First-principles data

r2SCAN+rVV10 gives an IrNi$_{2}$Sb$_{6}$(10$\bar{1}$1) slab (space group P$\bar{3}$1m, No. 162) (11.3 Å film) a work function of 4.7 eV.